Within r2SCAN-D4/SMD//B3LYP-D4, the reaction of F⁻ with the SiH(SiH3)2–Cl cluster model of halogen-etched Si that breaks the Si–Cl bond in water (microsolvated by 3 extra waters, 1 mol/L etchant, associative route, not the most favorable path found) (remark: this method missed its lab check; rough, as a constrained structure stands in for a saddle) is found to have an overall free-energy barrier ΔG‡ (25 °C, largest climb from the reactants or any earlier minimum) of 32.6 kJ mol⁻¹. the aqueous cleavage of the Si-O bond of Si(CH3)2(CH2OC(O)(C(CH3)(=CH2)))-OCH2CH3 by OH⁻ (associative attack at 1 molar etchant, with 3 more water molecules included explicitly) was studied in LC-ωPBE-D3(BJ)/SMD//B3LYP-D4 (remark: this method missed its lab check), where its overall free-energy barrier ΔG‡ (25 °C, largest climb from the reactants or any earlier minimum) equals 66.7 kJ mol⁻¹ and its log10 of the Eyring rate constant per bond (s⁻¹) at 25 °C and 1 M etchant equals 1.1. aqueous-phase Si–C scission by HF in the Si(OH)3-CH(SiH3)2 cluster model of SiC or SiCO (associative attack at 1 molar etchant, with 3 more water molecules included explicitly) was studied in LC-ωPBE-D3(BJ)/SMD//B3LYP-D4 (remark: this method missed its lab check), where its overall free-energy barrier ΔG‡ (25 °C, largest climb from the reactants or any earlier minimum) equals 147.7 kJ mol⁻¹ and its log10 of the Eyring rate constant per bond (s⁻¹) at 25 °C and 1 M etchant equals -13.1. the aqueous cleavage of the Si-Si bond of Si(SiH3)3-SiH3 (a cluster model of silicon) by HF2⁻ (3 further explicit waters, etchant at 1 mol/L, an alternative to the lowest path found, associative path) was studied in ωB97M-V/SMD//B3LYP-D4 (remark: this method missed its lab check), where its overall free-energy barrier ΔG‡ (25 °C, largest climb from the reactants or any earlier minimum) equals 135.3 kJ mol⁻¹. Within PBE0-D3(BJ)/SMD//B3LYP-D4, aqueous Si–O bond cleavage in the low-k SiCOH model cluster Si(CH3)(OH)2–OSiH3 by H2O with the assistance of ethylenediamine (associative attack at 1 molar etchant, with 3 more water molecules included explicitly) (remark: this method missed its lab check) is found to have an overall free-energy barrier ΔG‡ (25 °C, largest climb from the reactants or any earlier minimum) of 65.8 kJ mol⁻¹ and a log10 of the Eyring rate constant per bond (s⁻¹) at 25 °C and 1 M etchant of 1.3. the aqueous cleavage of the Si-O bond of Si(CH3)2(OH)-OSi(OH)3 (a cluster model of a low-k organosilicate) by HF2⁻ (3 further explicit waters, etchant at 1 mol/L, direct path with no adduct) was studied in LC-ωPBE-D3(BJ)/SMD//B3LYP-D4 (remark: this method missed its lab check; a lower path may exist), where its overall free-energy barrier ΔG‡ (25 °C, largest climb from the reactants or any earlier minimum) equals 89.0 kJ mol⁻¹ and its log10 of the Eyring rate constant per bond (s⁻¹) at 25 °C and 1 M etchant equals -2.8. OH⁻-induced splitting of Si(OH)3-OSi(OH)3 (SiO2 model cluster) at its Si–O bond under aqueous conditions (no further explicit waters, etchant at 1 mol/L, associative path) was studied in r2SCAN-D4/SMD//B3LYP-D4 (remark: this method missed its lab check; with so few waters the separated reactants lie too high, so the etchant seems too reactive), where its overall free-energy barrier ΔG‡ (25 °C, largest climb from the reactants or any earlier minimum) equals 40.4 kJ mol⁻¹ and its log10 of the Eyring rate constant per bond (s⁻¹) at 25 °C and 1 M etchant equals 5.7. the aqueous cleavage of the Si-Si bond of SiH3-SiH3 (a cluster model of silicon) by F⁻ with NH4⁺ (3 further explicit waters, etchant at 1 mol/L, its parts already together, a second alternative to the lowest path found, associative path) was studied in DLPNO-CCSD(T)/CBS//B3LYP-D4 plus ωB97M-V/SMD solvation (remark: this method missed its lab check), where its overall free-energy barrier ΔG‡ (25 °C, largest climb from the reactants or any earlier minimum) equals 111.4 kJ mol⁻¹. aq. H2O2 oxidation of Si(GeH3)2(OH)-GeH3 (Si-Ge bond, SiGe cluster model) (extra explicit H2O: 3, etchant: 1 mol/L, reaction type: multistep oxidation) was studied in PBE0-D3(BJ)/SMD//B3LYP-D4 (remark: this method missed its lab check; ωB97M-V's barriers for Ge and SiGe are far above those from measured etch rates), where its overall free-energy barrier ΔG‡ (25 °C, largest climb from the reactants or any earlier minimum) equals 80.4 kJ mol⁻¹ and its log10 of the Eyring rate constant per bond (s⁻¹) at 25 °C and 1 M etchant equals -1.3. HOCl-mediated oxidation of the silicon model compound SiH(SiH3)2–H at the Si–H bond in aqueous solution (3 additional explicit water molecules, 1 M etchant, single-step oxidation) was studied in DLPNO-CCSD(T)/CBS//B3LYP-D4 plus ωB97M-V/SMD solvation (remark: this method missed its lab check; B3LYP-D4 and ωB97M-V disagree, so the saddle may be misplaced), where its overall free-energy barrier ΔG‡ (25 °C, largest climb from the reactants or any earlier minimum) equals 132.4 kJ mol⁻¹ and its log10 of the Eyring rate constant per bond (s⁻¹) at 25 °C and 1 M etchant equals -10.4. Within PBE0-D3(BJ)/SMD//B3LYP-D4, the aqueous cleavage of the Si-H bond of SiH(SiH3)2-H (a cluster model of silicon) by two HF (explicit solvation by 3 extra waters, 1 molar etchant in preassociated form, associative channel) (remark: this method missed its lab check) is found to have an overall free-energy barrier ΔG‡ (25 °C, largest climb from the reactants or any earlier minimum) of 90.9 kJ mol⁻¹ and a base-10 logarithm of the per-bond Eyring rate in s⁻¹ at 25 °C and a pre-associated etchant concentration of 1 mol L⁻¹ of -3.1. the reaction of the F⁻ ion with SiH(SiH3)2-H (a cluster model of Si) in water that breaks the Si-H bond (associative attack at 1 molar etchant, with 4 more water molecules included explicitly) was studied in r2SCAN-D4/SMD//B3LYP-D4 (remark: this method missed its lab check), where its overall free-energy barrier ΔG‡ (25 °C, largest climb from the reactants or any earlier minimum) equals 95.8 kJ mol⁻¹ and its log10 of the Eyring rate constant per bond (s⁻¹) at 25 °C and 1 M etchant equals -4.0. Si–O scission by HF2⁻(aq) in the SiF3-OGe(OH)3 cluster representing the oxide of SiGe (microsolvated by 3 extra waters, 1 mol/L etchant, associative route, not the most favorable path found) was studied in ωB97M-V/SMD//B3LYP-D4 (remark: this method missed its lab check; rough, as a constrained structure stands in for a saddle), where its overall free-energy barrier ΔG‡ (25 °C, largest climb from the reactants or any earlier minimum) equals 25.6 kJ mol⁻¹. Within r2SCAN-D4/SMD//B3LYP-D4, the aqueous cleavage of the Si-O bond of Si(OH)2-O in the ring Si(OH)2O(Si(OH)2O)2 (a cluster model of strained SiO2) by H3PO4 (associative attack at 1 molar etchant, with 3 more water molecules included explicitly) (remark: this method missed its lab check) is found to have an overall free-energy barrier ΔG‡ (25 °C, largest climb from the reactants or any earlier minimum) of 72.1 kJ mol⁻¹ and a log10 of the Eyring rate constant per bond (s⁻¹) at 25 °C and 1 M etchant of 0.2. H2PO4⁻-assisted hydrolysis of the Si–N bond in Si(NHSiH3)3-NH2 (a silicon nitride cluster model) in aqueous solution (associative attack at 1 molar etchant, with 3 more water molecules included explicitly) was studied in r2SCAN-D4/SMD//B3LYP-D4 (remark: this method missed its lab check; ωB97M-V's Si-N barriers are far below those from measured etch rates), where its ΔG‡ at 25 °C (maximum rise in G from the reactants or any prior on- or off-path minimum) equals 48.2 kJ mol⁻¹ and its log10 of the Eyring rate constant per bond (s⁻¹) at 25 °C and 1 M etchant equals 4.4. the aqueous cleavage of the Si-N bond of Si(NH2)2F-NHSiH3 (a cluster model of silicon nitride) by acid hydrolysis with H3O⁺ (6 further explicit waters, etchant at 1 mol/L, associative path) was studied in ωB97M-V/SMD//B3LYP-D4 (remark: this method missed its lab check; probably overstates the barrier, as another protonated group would leave first; ωB97M-V's Si-N barriers are far below those from measured etch rates), where its overall free-energy barrier ΔG‡ (25 °C, largest climb from the reactants or any earlier minimum) equals 31.4 kJ mol⁻¹ and its log10 of the Eyring rate constant per bond (s⁻¹) at 25 °C and 1 M etchant equals 7.3. Within LC-ωPBE-D3(BJ)/SMD//B3LYP-D4, Sn–O bond cleavage in Sn(CH3)(OH)2-OSn(OH)2CH3 (tin-oxo photoresist cluster model) by HF in aqueous solution (explicit solvation by 3 further H2O, 1 mol dm⁻³ etchant, mechanism in which the metal first coordinates the new ligand) (remark: this method missed its lab check; the metal has fewer neighbors than in many solids, so may react far more easily than its film; the metal may hold too few waters; ωB97M-V's barriers on metals are below measured ones; forms with a further bridge, which can be much lower, were left out) is found to have an overall free-energy barrier ΔG‡ (25 °C, largest climb from the reactants or any earlier minimum) of 44.6 kJ mol⁻¹ and a log10 of the Eyring rate constant per bond (s⁻¹) at 25 °C and 1 M etchant of 5.0. the aqueous cleavage of the Si-N bond of Si(NH2)3-NHSiH3 (a cluster model of silicon nitride) by water (helped by H2PO4⁻) (3 further explicit waters, etchant at 1 mol/L, an alternative to the lowest path found, associative path) was studied in ωB97M-V/C-PCM//B3LYP-D4 (remark: this method missed its lab check; ωB97M-V's Si-N barriers are far below those from measured etch rates), where its overall free-energy barrier ΔG‡ (25 °C, largest climb from the reactants or any earlier minimum) equals 59.8 kJ mol⁻¹. Within PBE0-D3(BJ)/SMD//B3LYP-D4, H3O⁺-assisted Si–O bond scission by HF in the aluminum silicate cluster Si(OH)3-OAl(OH)2(H2O) in water (explicit solvation by 3 extra waters, 1 molar etchant in preassociated form, associative channel) (remark: this method missed its lab check; the metal has fewer neighbors than in many solids, so may react far more easily than its film; the metal may hold too few waters; forms with a further bridge, which can be much lower, were left out) is found to have an overall free-energy barrier ΔG‡ (25 °C, largest climb from the reactants or any earlier minimum) of 55.1 kJ mol⁻¹ and a base-10 logarithm of the per-bond Eyring rate in s⁻¹ at 25 °C and a pre-associated etchant concentration of 1 mol L⁻¹ of 3.1. the aqueous cleavage of the Hf-O bond of HfF3-OSi(OH)3 (a cluster model of a silicate of Hf) by water (hydrolytic cleavage in neat water with 3 additional explicit waters) was studied in PBE0-D3(BJ)/SMD//B3LYP-D4 (remark: this method missed its lab check; rough, as its top isn't a saddle; the metal has fewer neighbors than in many solids, so may react far more easily than its film; the metal may hold too few waters; ωB97M-V's barriers on metals are below measured ones; forms with a further bridge, which can be much lower, were left out), where its overall free-energy barrier ΔG‡ (25 °C, largest climb from the reactants or any earlier minimum) equals 60.2 kJ mol⁻¹ and its log₁₀(k_TST/s⁻¹) per bond (pure H₂O, 25 °C) equals 2.3. the aqueous cleavage of the Si-C bond of Si(OH)3-CH2OH (a cluster model of a low-k film, as made or after a plasma) by F⁻ (3 further explicit waters, etchant at 1 mol/L, associative path) was studied in r2SCAN-D4/SMD//B3LYP-D4 (remark: this method missed its lab check), where its overall free-energy barrier ΔG‡ (25 °C, largest climb from the reactants or any earlier minimum) equals 129.1 kJ mol⁻¹ and its log10 of the Eyring rate constant per bond (s⁻¹) at 25 °C and 1 M etchant equals -9.8. Within LC-ωPBE-D3(BJ)/SMD//B3LYP-D4, the aqueous cleavage of the Si-N bond of Si(NH2)2F-NHSiH3 (a cluster model of silicon nitride) by HF with H3PO4 (3 further explicit waters, etchant at 1 mol/L, its parts already together, associative path) (remark: this method missed its lab check; probably overstates the barrier, as another protonated group would leave first; ωB97M-V's Si-N barriers are far below those from measured etch rates) is found to have an overall free-energy barrier ΔG‡ (25 °C, largest climb from the reactants or any earlier minimum) of 44.9 kJ mol⁻¹ and a base-10 logarithm of the per-bond Eyring rate in s⁻¹ at 25 °C and a pre-associated etchant concentration of 1 mol L⁻¹ of 4.9. the aqueous cleavage of the Si-O bond of Si(OH)2F-OSiH3 (a cluster model of SiO2) by water (3 further explicit waters, in pure water, an alternative to the lowest path found, associative path) was studied in DLPNO-CCSD(T)/CBS//B3LYP-D4 plus ωB97M-V/SMD solvation (remark: this method missed its lab check), where its overall free-energy barrier ΔG‡ (25 °C, largest climb from the reactants or any earlier minimum) equals 74.8 kJ mol⁻¹. Within PBE0-D3(BJ)/SMD//B3LYP-D4, HCl-mediated Si–N bond cleavage in the Si(NHSiH3)2F-NHSiH3 cluster model of SiN_x in water (explicit solvation by 3 extra waters, 1 molar etchant in preassociated form, associative channel) (remark: this method missed its lab check; ωB97M-V's Si-N barriers are far below those from measured etch rates) is found to have a ΔG‡ at 25 °C (maximum rise in G from the reactants or any prior on- or off-path minimum) of 84.2 kJ mol⁻¹ and a base-10 logarithm of the per-bond Eyring rate in s⁻¹ at 25 °C and a pre-associated etchant concentration of 1 mol L⁻¹ of -2.0.